At the rev-vdW-DF2 level, I abstraction from adsorbed Al(CH3CH(CH2)CH3)3I, yielding Al(CH3CH(CH2)CH3)3* + I*, on the Al/Cu-terminated (001) face of η2-CuAl (axes b < c < a) (remark: this method missed its lab check) shows an energy barrier for the surface reaction from the adsorbed initial state of 0.24 eV.
According to rev-vdW-DF2, the reaction Ni(tmeda)Cl2* → NiCl2* + tmeda* on Ni/Si-terminated NiSi(111) precovered with 5.2 Cl per nm² (1.54 nm² cell, tmeda: tetramethylethylenediamine) (remark: this method missed its lab check on clean surfaces' barriers; the layer rearranges into a higher form than its reference, and a lower one may exist; the search may have missed a lower arrangement of the layer; the path may rise further; only an estimate, as no saddle converged) has an energy barrier for the surface reaction from the adsorbed initial state of 0.13 eV.
At the optB88-vdW//rev-vdW-DF2 level, NbF5(ads) → NbF4(ads) + F(ads) on NbSi2(10-12) (Si termination, Cl precoverage 7.8 nm⁻²) (simulation cell of 1.53 nm² in the surface plane) (remark: the same calculation in rev-vdW-DF2 missed its lab check on clean surfaces' barriers; the surface itself rearranges; the layer rearranges into a lower form than its reference; the layer has a lower arrangement that the search missed; counts from the reactant's rearranged layer) shows an energy barrier for the surface reaction from the adsorbed initial state of 0.57 eV.
At the r²SCAN+rVV10//rev-vdW-DF2 level, the reaction Rh(hfac)(CO)2* → Rh(hfac)(CO)* + CO* on Rh(111) precovered with 5.7 NH per nm² (1.57 nm² cell, hfac: hexafluoroacetylacetonate) (remark: the same calculation in rev-vdW-DF2 missed its lab check on clean surfaces' barriers; the slab's lower magnetic state isn't used) shows an energy barrier for the surface reaction from the adsorbed initial state of 0.34 eV, an energy of the activated complex relative to the reactant in the gas phase of -3.01 eV and an ETS(covered) − ETS(clean), both relative to the gas phase of 0.80 eV.
According to rev-vdW-DF2, the splitting of CHNH2* into NH2* and CH* on the scandium/silicon-terminated (010) face of ScSi (c the shortest axis, b the longest) (remark: this method missed its lab check) has an energy barrier for the surface reaction from the adsorbed initial state of 0.57 eV.
According to r²SCAN+rVV10//rev-vdW-DF2, *CHCHCHCH → *CHCHCH + *CH on the Al-terminated (10-11) facet of Ni2Al3 (remark: the same calculation in rev-vdW-DF2 missed its lab check) has an energy barrier for the surface reaction from the adsorbed initial state of 0.87 eV.
According to rev-vdW-DF2, the reaction ScCl3* → ScCl2* + Cl* on Al/Sc-terminated Al3Sc(111) precovered with 3.4 CH3CH(CH2)CH3 per nm² (1.16 nm² cell) (remark: this method missed its lab check on clean surfaces' barriers; the layer rearranges into a higher form than its reference, and a lower one may exist; the saddle has no imaginary mode on a rigid slab) has an energy barrier for the surface reaction from the adsorbed initial state of 0.49 eV.
At the RPBE//rev-vdW-DF2 level, the elementary step cyclo[CH(SiI2)CHCHCHCH]* → cyclo[CH(SiI)CHCHCHCH]* + I* on Si-terminated C49 TiSi2(021), axes a < c < b (remark: the top lies below the separated reactants or products) shows an energy barrier for the surface reaction from the adsorbed initial state of -0.09 eV.
According to RPBE//rev-vdW-DF2, the elementary step CH3OH* → CH3* + OH* on Mo(110) at an O precoverage of 10.7 nm⁻² (simulation cell of 1.12 nm² in the surface plane) (remark: the layer has a lower arrangement that the search missed) has an energy barrier for the surface reaction from the adsorbed initial state of 1.39 eV, a reverse reaction barrier with respect to separately adsorbed products of 2.39 eV, an energy of the activated complex relative to the reactant in the gas phase of 1.15 eV and an ETS(covered) − ETS(clean), both relative to the gas phase of 0.17 eV.
At the rev-vdW-DF2 level, the reaction RuCl2(CO)3* → RuCl(CO)3* + Cl* on Al-terminated RuAl(100) precovered with 3.7 Cl per nm² (1.07 nm² cell) (remark: this method missed its lab check on clean surfaces' barriers; the barrier may be too high, as the path starts above the reactants' lowest state; the search may have missed a lower arrangement of the layer) shows an energy barrier for the surface reaction from the adsorbed initial state of 0.86 eV and an energy of the activated complex relative to the reactant in the gas phase of -3.25 eV.
At the rev-vdW-DF2 level, CH3CH2I* → C2H5* + I* on Ru(0001) with 3.1 nm⁻² of preadsorbed N,N'-dimethylacetamidinate (1.59 nm² cell, Me-amd: N,N'-dimethylacetamidinate) (remark: this method missed its lab check on clean surfaces' barriers) shows an energy barrier for the surface reaction from the adsorbed initial state of 0.29 eV and a reverse reaction barrier with respect to separately adsorbed products of 1.56 eV.
At the optB88-vdW//rev-vdW-DF2 level, the reaction RhF6* → RhF5* + F* on Si-terminated MnP-type RhSi(011) (axes b < a < c) precovered with 7.6 CH3 per nm² (simulation cell of 1.58 nm² in the surface plane) (remark: the same calculation in rev-vdW-DF2 missed its lab check on clean surfaces' barriers; the layer rearranges into a higher form than its reference, and a lower one may exist; the search may have missed a lower arrangement of the layer) shows an energy barrier for the surface reaction from the adsorbed initial state of 0.28 eV and an ETS(covered) − ETS(clean), both relative to the gas phase of 1.71 eV.
According to r²SCAN+rVV10//rev-vdW-DF2, the reaction Al(iPr-amd)I2* → AlI2* + iPr-amd* on Al/Cu-terminated θ-CuAl2(101) (iPr-amd: N,N'-diisopropylacetamidinate) (remark: the same calculation in rev-vdW-DF2 missed its lab check) has an energy barrier for the surface reaction from the adsorbed initial state of 0.43 eV and an energy of the activated complex relative to the reactant in the gas phase of -1.08 eV.
At the rev-vdW-DF2 level, the reaction CHCHCHC* → CCHCHC* + H* on Pt(111) (remark: this method missed its lab check) shows an energy barrier for the surface reaction from the adsorbed initial state of 0.46 eV.
At the r²SCAN+rVV10//rev-vdW-DF2 level, the surface reaction Al(Me-amd)* ⟶ Al* + Me-amd* on a Co(0001) slab (Me-amd: N,N'-dimethylacetamidinate) (remark: the same calculation in rev-vdW-DF2 missed its lab check) shows an energy barrier for the surface reaction from the adsorbed initial state of 1.37 eV.
At the optB88-vdW//rev-vdW-DF2 level, the elementary step Ir(CH2CHCH2)(CO)3* → Ir(CO)3* + CH2CHCH2* on Ir(111) at an O precoverage of 7.4 nm⁻² (simulation cell of 1.61 nm² in the surface plane) (remark: the same calculation in rev-vdW-DF2 missed its lab check on clean surfaces' barriers; a ligand is bound by another atom than usual; an adsorbed state may be short-lived; the barrier may be far too high, as the path may not begin at the reactant's lowest pose; a lower path, on which other bonds change too, may exist) shows an energy barrier for the surface reaction from the adsorbed initial state of 1.71 eV.
According to RPBE//rev-vdW-DF2, decomposition of adsorbed CHCC to adsorbed CHC and adsorbed atomic carbon on Hf/N-terminated HfN(100) (remark: the barrier may be too low, as DFT didn't follow the whole path; a much lower path may exist) has an energy barrier for the surface reaction from the adsorbed initial state of 1.97 eV.
At the RPBE//rev-vdW-DF2 level, cyclo[CH2CH2CH2CH2CH2]* → cyclo[CH2CH2CH2CH2CH]* + H* on the Al-terminated (100) surface of NiAl (remark: the reactant is unbound in this method, so this means little) shows an energy barrier for the surface reaction from the adsorbed initial state of 1.03 eV.
At the rev-vdW-DF2 level, the Co–H bond cleavage CoH* → Co* + H* on the Co/Si-terminated (110) face of CoSi2 (remark: this method missed its lab check) shows an energy barrier for the surface reaction from the adsorbed initial state of 0.30 eV.
According to rev-vdW-DF2, the reaction Ni(CH2CHCH2)(Cp)* → Ni(CH2CCH2)(Cp)* + H* on Si-terminated NiSi2(111) precovered with 5.2 CH3 per nm² (1.15 nm² cell) (remark: this method missed its lab check on clean surfaces' barriers; DFT didn't follow the whole path) has an energy barrier for the surface reaction from the adsorbed initial state of 1.80 eV and an energy of the activated complex relative to the reactant in the gas phase of 1.08 eV.
According to rev-vdW-DF2, CH2CHCHCH2* → CH2CHCHCH* + H* on the Si-terminated (10-11) surface of hexagonal MoSi2 (remark: this method missed its lab check) has an energy barrier for the surface reaction from the adsorbed initial state of 0.60 eV and an energy of the activated complex relative to the reactant in the gas phase of -0.96 eV.
According to RPBE//rev-vdW-DF2, Si2H6* → SiH3SiH2* + H* on Si-terminated tetragonal WSi2(112) with 14.5 preadsorbed Si atoms/nm² (simulation cell of 1.24 nm² in the surface plane) (remark: the surface itself rearranges; the layer rearranges into a lower form than its reference; an adsorbed state may be short-lived; the search may have missed a lower arrangement of the layer) has an energy barrier for the surface reaction from the adsorbed initial state of 0.49 eV.
At the rev-vdW-DF2 level, the elementary step Al(C2H5)2(Cp)* -> Al(C2H5)2* + (Cp)* on the Al/Rh-terminated RhAl(110) slab (remark: this method missed its lab check; an adsorbate's ring lies on the surface, and has nearly left its metal) shows an energy barrier for the surface reaction from the adsorbed initial state of 0.66 eV.
At the r²SCAN+rVV10//rev-vdW-DF2 level, the surface reaction Co(CH2CHCH2)(CO)3(ads) → Co(CH2CHCH)(CO)3(ads) + H(ads) on Co/Si-terminated CoSi(100) initially covered with 6.4 Cl adatoms per nm² (simulation cell of 1.56 nm² in the surface plane) (remark: the same calculation in rev-vdW-DF2 missed its lab check on clean surfaces' barriers; the surface itself rearranges; the energy of spin polarization is rev-vdW-DF2's; the layer rearranges into a higher form than its reference, and a lower one may exist; the barrier may be too high, as the path starts above the reactants' lowest state; the slab's lower magnetic state isn't used) shows an energy barrier for the surface reaction from the adsorbed initial state of 0.81 eV.
According to optB88-vdW//rev-vdW-DF2, the decomposition of chemisorbed or physisorbed SiI3CH3 to surface-bound SiI2CH3 and I on Si/Ti-terminated Ti5Si3(0001) (remark: the same calculation in rev-vdW-DF2 missed its lab check; the program warned about an electronic state; it probably has a faster way to split; DFT didn't follow the whole path) has an energy barrier for the surface reaction from the adsorbed initial state of 0.19 eV and an energy of the activated complex relative to the reactant in the gas phase of -1.65 eV.
At the r²SCAN+rVV10//rev-vdW-DF2 level, the reaction CH3* → CH2* + H* on Si-terminated PtSi(011) (axes b < a < c) precovered with 3.8 CH3 per nm² (simulation cell of 1.58 nm² in the surface plane) (remark: the same calculation in rev-vdW-DF2 missed its lab check on clean surfaces' barriers) shows an energy barrier for the surface reaction from the adsorbed initial state of 1.91 eV, a reverse reaction barrier with respect to separately adsorbed products of 1.24 eV and an ETS(covered) − ETS(clean), both relative to the gas phase of 0.03 eV.
According to RPBE//rev-vdW-DF2, CH3O(a) → CH3(a) + O(a) on the Si-terminated (110) face of Mo5Si3 has an energy barrier for the surface reaction from the adsorbed initial state of 1.29 eV.
According to rev-vdW-DF2, Ta(CH3)3(NH2)Cl2(ads) → Ta(CH3)3(NH)Cl2(ads) + H(ads) on ε-TaN(10-11) (N termination) (remark: this method missed its lab check; a bond is so stretched that an adsorbate may be little more than its pieces; a pose with a barely broken bond is lower) has an energy barrier for the surface reaction from the adsorbed initial state of 2.09 eV.
According to optB88-vdW//rev-vdW-DF2, AlH(CH3)2* dissociation to AlH(CH3)* and CH3* on the Al-terminated Al3Ta(110) surface at a precoverage of 17.9 Ta nm⁻² (simulation cell of 1.4 nm² in the surface plane) (remark: the same calculation in rev-vdW-DF2 missed its lab check on clean surfaces' barriers; it may split as it lands; the barrier may be too high, as the path starts above the reactants' lowest state; further bonds break past the saddle) has an energy barrier for the surface reaction from the adsorbed initial state of 0.28 eV.